SiH3SiH2SiH2–MoSi2(110) adsorption system (tetragonal substrate, molybdenum/silicon surface termination) | rev-vdW-DF2 (remark: this method missed its lab check; a bond is so stretched that an adsorbate may be little more than its pieces) | formation energy w.r.t. SiH4(g) + H2(g): -2.99 eV